Simulation summary

When the (11-20) surface of Ta3W3Mo (R3m) (11.3 Å film) is calculated with r2SCAN meta-GGA, the nearest-neighbor distance averaged over all atoms is 2.715 Å, the vertical distance between the film's topmost and bottommost nuclei is 9.148 Å and the shortest interatomic distance d_min is 2.670 Å.

When LaY2Ga2 (Fmmm, no. 69) is calculated with PET-MAD-S 1.6 (machine-learned potential), the average volume per atom is 27.4 A^3/atom.

When a (110) slab of ScRu2Bi (Fm-3m, no. 225) (6.8 Å slab) is calculated with HSE12s+SOC, the calculated Eg is 0.00 eV.

When Rb2NiF5 (P4/mmm, no. 123) is calculated with HISS, the calculated largest Eg near the Fermi energy is 3.783 eV, the calculated HOMO-LUMO energy gap ΔEHL is 3.783 eV and the maximum local spin moment is 0.914 Bohr magnetons.

When a neutral tin-on-phosphorus antisite defect (Sn(P)) in Sr4SnP (P4/mmm, no. 123) (24-atom supercell, referenced to the pure elements) is calculated with r2SCAN meta-GGA, the energy of formation is 1.11 eV.

When Ce substituting for La in Mg2LaNbN4 (Pmn21) (1 in 4) is calculated with HSE06 hybrid DFT (remark: doubtful), the calculated largest Eg near the Fermi energy is 1.959 eV.

We ran r2SCAN meta-GGA on Al substituting for Sn in Zr3SnN (Cmcm) (1 in 6) and found that its substitution energy is 0.17 eV.

We ran r2SCAN meta-GGA on the (110) surface of MgY2F8 (C2/m) (11.0 Å film) and found that its calculated smallest direct gap is 6.947 eV.

We ran GGA-PBEsol on the neutral lanthanum vacancy (V(La)) in La2PtAu3Al4 (P-4m2, no. 115) (30-site supercell) and found that its D(E) averaged from about 0.4 eV below to about 0.4 eV above EF is 0.555 states/eV per atom.

We ran HSE06 hybrid DFT on a (110) slab of RuPtZnAl (F-43m, no. 216) (8.5 Å slab) (remark: doubtful: it includes the strain energy of another functional's geometry) and found that its surface energy per unit area is 2.14 J m⁻².

When the (001) surface of LaAlGe2 (Cmcm) (7.1 Å film) is calculated with PET-OMAD-S (machine-learned potential), the surface energy per unit area is 0.42 J m⁻².

When the neutral carbon vacancy (V(C)) in Sc4InGeC2 (P-6m2, no. 187) (32-atom supercell, referenced to the pure elements) is calculated with GGA-PBEsol, the energy of formation is 1.28 eV.

When Sn3SSe5 (P31m) is calculated with r2SCAN+D3(BJ), the average volume per atom is 25.8 A^3/atom.

We ran PBEsol+DMFT on the (001) surface of Ru2CoAl2 (I4/mmm) (7.0 Å film) and found that its maximum long-time d-shell magnetic moment in the paramagnetic phase is 1.523 Bohr magnetons, its largest instantaneous d-electron local moment is 1.882 Bohr magnetons and its m*/m_band is 2.866.

When SrNi2Ga2 (I4/mmm, no. 139) is calculated with SevenNet-0 (machine-learned potential), the Hill shear modulus is 11.78 GPa, the Hill-averaged Young's modulus is 32.91 GPa, the elastic stiffness constant C11 is 86.19 GPa, the elastic stiffness constant C12 is 31.60 GPa, the elastic stiffness constant C13 is 43.59 GPa and the elastic stiffness constant C33 is 68.25 GPa.

When the neutral indium vacancy (V(In)) in La3In4Ge (I4/mcm, no. 140) (32-atom supercell, referenced to the pure elements) is calculated with GGA-PBEsol, the energy of formation is 1.49 eV.

We ran r2SCAN meta-GGA on a (010) slab of ZrTa5C6 (Cmmm, no. 65) (13.4 Å slab) and found that its D(E) averaged from about 0.2 eV below to about 0.2 eV above EF is 0.290 states/eV per atom.

When the neutral scandium vacancy (V(Sc)) (site 3 of 5) in ordered Sc3Ga0.25Al0.75 (P4/mmm, no. 123) (32-site supercell) is calculated with GGA-PBEsol, the D(E) averaged from about 0.4 eV below to about 0.4 eV above EF is 1.260 states/eV per atom.

When Cr3Si-type Mo3Si is calculated with GGA-PBEsol, the bulk modulus B is 268 GPa.

When ordered Ba0.75Ca0.25Te0.5Se0.5 (Cmmm, no. 65) is calculated with GGA-PBEsol, the average volume per atom is 36.3 A^3/atom.

We ran SCAN+rVV10 on a gold-on-copper substitution (Au(Cu)) in MgPdCuO4 (Imma, no. 74) (1/4 substitution) (remark: doubtful: the moment doesn't fit the electron count, so bands are partly filled on this k-mesh) and found that its net spin magnetisation per cell is 2.516 Bohr magnetons and its maximum local spin moment is 0.673 Bohr magnetons.

We ran r2SCAN meta-GGA on a (110) slab of Pd4NiIn5 (P4/mmm, no. 123) (4.5 Å slab) and found that its D(E) averaged from about 0.2 eV below to about 0.2 eV above EF is 0.482 states/eV per atom.

When a (010) slab of Ga4BNP4 (Cm, no. 8) (5.4 Å slab) is calculated with HSE03, the calculated Eg is 0.94 eV.

When an aluminum-on-copper substitution (Al(Cu)) in Bi2CuO4 (I4/mmm, no. 139) (1/5 substitution) is calculated with r2SCAN+D3(BJ)-ATM, the D(E) averaged from about 0.4 eV below to about 0.4 eV above EF is 0.089 states/eV per atom.

When NiAgCuAl4 (Pm) is calculated with DFT-LDA, the D(E) averaged from about 0.4 eV below to about 0.4 eV above EF is 0.358 states/eV per atom.

We ran r2SCAN meta-GGA on PdAuAl4 (P4/mmm, no. 123) and found that its lattice constant a is 4.189 Å, its lattice parameter c is 6.029 Å, its mass density is 6.455 g/cm^3, its nearest-neighbor distance averaged over all atoms is 2.560 Å and its shortest interatomic distance d_min is 2.549 Å.

We ran r2SCAN meta-GGA on Cs2SiH2F4 (C2/m, no. 12) and found that its lattice constant a is 10.57 Å, its lattice parameter b is 5.951 Å, its lattice parameter c is 4.924 Å, its mass density is 3.991 g/cm^3, its nearest-neighbor distance averaged over all atoms is 1.968 Å and its β angle of the conventional unit cell is 92.83 °.

When ordered Sr0.5Ca0.5ZnSn (P3m1, no. 156) is calculated with r2SCAN meta-GGA (remark: doubtful: it relaxed to a cell whose proportions differ from the given one's by over 8%), the D(E) averaged from about 0.2 eV below to about 0.2 eV above EF is 0.175 states/eV per atom, the Hill shear modulus is 34.60 GPa, the Hill-averaged Young's modulus is 82.42 GPa, the elastic stiffness constant C11 is 122.3 GPa, the elastic stiffness constant C12 is 29.21 GPa and the elastic stiffness constant C13 is 21.56 GPa.

We ran mBJ on melilite-type Sr2MgSi2O7 (remark: doubtful) and found that its direction-averaged hole mass mh (harmonic mean) is 4.375 mₑ.

When a carbon-on-fluorine substitution (C(F)) (2-fold site) in CaAg5F8 (I-4, no. 82) (1/16 substitution) is calculated with GGA-PBEsol, the D(E) averaged from about 0.4 eV below to about 0.4 eV above EF is 0.276 states/eV per atom.

When Nb substituting for Al (next to 8 Al and 4 Ti) in TiAl2 (I41/amd) (1 in 16) is calculated with MACE-MPA-0 (machine-learned potential), the substitution energy is 0.65 eV.

When the neutral strontium vacancy (V(Sr)) in Sr2Ir4ZnSn3 (P-4m2, no. 115) (30-site supercell) is calculated with r2SCAN+SOC, the D(E) averaged from about 0.4 eV below to about 0.4 eV above EF is 0.413 states/eV per atom.